{"compound": "Al2PAs", "space_group": "P1", "method": "PBEsol", "formation energy [eV per atom]": -0.50}
{"compound": "Sc3Ag2In", "space_group": "P4/mmm, tetragonal", "method": "BEEF-vdW", "near-Fermi-level density of states (DOS, window half-width ≈ 0.2 eV) [states/eV per atom]": 0.976, "G_VRH [GPa]": 30.36, "Young's modulus E in the Hill approximation [GPa]": 79.65, "elastic tensor component C11 [GPa]": 93.76, "elastic tensor component C12 [GPa]": 54.86, "elastic tensor component C13 [GPa]": 62.74}
{"compound": "Sc3Au2Hg", "space_group": "P4/mmm, tetragonal", "method": "HSE12s", "volume per atom [Å³ per atom]": 20.3}
{"compound": "CoAl4Ni2Cu", "space_group": "P4mm, tetragonal", "method": "PET-OMat-S (machine-learned potential)", "G_VRH [GPa]": 69.91, "Young's modulus E in the Hill approximation [GPa]": 181.1, "elastic tensor component C11 [GPa]": 192.2, "elastic tensor component C12 [GPa]": 128.7, "elastic tensor component C13 [GPa]": 123.7, "elastic tensor component C33 [GPa]": 192.1}
{"compound": "CsGeBiBr6", "space_group": "P312, trigonal", "method": "PBEsol", "remark": "without LO-TO splitting", "highest phonon wavenumber at q = 0 (without LO–TO splitting) [1/cm]": 176}
{"compound": "Mn2FeSn", "space_group": "P4/mmm", "system": "on the lattice of Mn2FeGe", "method": "LDA", "near-Fermi-level density of states (DOS, window half-width ≈ 0.2 eV) [states/eV per atom]": 0.766, "mean magnitude of the group velocity on the Fermi surface [10⁵ m/s]": 2.788, "spin polarization P close to the Fermi level [%]": 21.38, "largest local spin magnetic moment μ_spin [μ_B]": 1.789, "magnetocrystalline anisotropy energy (positive for an easy axis) [meV per atom]": 0.023, "magnetocrystalline anisotropy energy per unit volume (positive values favor an easy axis) [MJ/m³]": 0.310}
{"compound": "V3Co7", "space_group": "C2/m", "system": "+0.5% biaxial strain in the (100) plane", "method": "PET-OMAD-S (machine-learned potential)", "volume per atom [Å³ per atom]": 10.7}
{"compound": "Hf5RhNi4", "space_group": "P4/mmm, tetragonal", "method": "r2SCAN", "density [g/cm3]": 12.79, "mean NN distance [Å]": 2.736, "lattice parameter a [Å]": 3.174, "c [Å]": 15.85, "average distance from the Ni site to its 8 nearest neighbors [Å]": 2.736}
{"compound": "ZrMo2SiC4", "space_group": "P3m1", "system": "+1% biaxial strain in the (11-20) plane", "method": "PET-OMAD-S (machine-learned potential)", "E(ε) − E(0) [meV per atom]": 2.102, "avg. in-plane stress (+ = tension) [GPa]": 2.708}
{"compound": "Ta4Co", "space_group": "I4/m, tetragonal", "method": "MACE-MPA-0 (machine-learned potential)", "remark": "without LO-TO splitting", "highest phonon wavenumber at q = 0 (without LO–TO splitting) [1/cm]": 142}
{"compound": "Ba2LuBiO6", "space_group": "C2/m, monoclinic", "method": "HSE06", "density [g/cm3]": 8.099, "mean NN distance [Å]": 2.230, "lattice parameter a [Å]": 10.43, "cell length b [Å]": 6.020, "c [Å]": 6.047, "conventional unit cell angle β [°]": 125.4}
{"compound": "AgGaS2", "space_group": "P3m1, trigonal", "system": "+3% uniaxial strain parallel to [11-20]", "method": "SCAN+rVV10", "remark": "doubtful", "directionally averaged hole effective mass (harmonic mean) [m_e]": 0.573}
{"compound": "ilmenite ZnSnO3", "system": "-3% uniaxial strain parallel to [0001]", "method": "rigid-ion Morse (force field)", "E(ε) − E(0) [meV per atom]": 6.534, "axial stress under uniaxial loading (tensile positive) [GPa]": -6.242}
{"compound": "ZrCrW", "space_group": "P-4m2, tetragonal", "method": "PET-OMat-S (machine-learned potential)", "elastic tensor component C44 [GPa]": 76.67, "ν_H": 0.326, "speed of sound (longitudinal, polycrystalline) [km s⁻¹]": 5.084, "transverse elastic wave velocity in the polycrystal [km s⁻¹]": 2.583, "Θ_D (elastic) [K]": 335.2}
{"compound": "Cl", "space_group": "C2/m, monoclinic", "method": "GLLB-SC", "theoretical direct band gap [eV]": 4.339}
{"compound": "WPt2Co", "space_group": "Cmcm", "system": "on the lattice of WRh2Co", "method": "HSE06", "theoretical band gap [eV]": 0.00}
{"compound": "Au5Ge", "space_group": "R32, rhombohedral", "method": "HSE06", "volume per atom [Å³ per atom]": 17.6}
{"compound": "HfSc2PdCu2Zn3", "space_group": "Amm2, orthorhombic", "system": "under biaxial strain of -0.75% in the (001) plane", "method": "PET-OMat-S (machine-learned potential)", "E(ε) − E(0) [meV per atom]": 0.845, "avg. in-plane stress (+ = tension) [GPa]": -1.106}
{"compound": "VNi2Zn3", "space_group": "P4/mmm", "system": "on the lattice of NbNi2Zn3", "method": "HSE06", "near-Fermi-level density of states (DOS, window half-width ≈ 0.2 eV) [states/eV per atom]": 0.391}
{"compound": "Ga5NAs4", "space_group": "Imm2, orthorhombic", "method": "GFN1-xTB (tight binding)", "volume per atom [Å³ per atom]": 21.3}
{"compound": "Sc6AsN5", "space_group": "P31m, trigonal", "system": "under biaxial strain of +0.5% in the (0001) plane", "method": "HSE06", "theoretical direct band gap [eV]": 2.743, "E(ε) − E(0) [meV per atom]": 0.356, "avg. in-plane stress (+ = tension) [GPa]": 0.679}
{"compound": "Mo3Co2Cu3", "space_group": "R32, rhombohedral", "method": "PBEsol", "near-Fermi-level density of states (DOS, window half-width ≈ 0.2 eV) [states/eV per atom]": 0.984}
{"compound": "BaAu2VSe4", "space_group": "I222", "system": "spins ferromagnetic", "method": "r2SCAN", "total magnetic moment per atom [μ_B/atom]": 0.13}
{"compound": "BaRh3Ge2", "space_group": "P6/mmm, hexagonal", "method": "AM05", "volume per atom [Å³ per atom]": 17.8}